Simulation summary

At the optB88-vdW level, indium at the tin position (In_{Sn}) in triclinic TiSnSe₄ (P1̄) (1 of 4 replaced) (remark: doubtful: it includes the strain energy of another functional's geometry) shows a ΔE_sub of -0.05 eV.
According to HSE06, orthorhombic MgZn₃SeTe₃ (Pmm2) (remark: doubtful: it includes the strain energy of another functional's geometry) has a ΔEf of -0.78 eV per atom.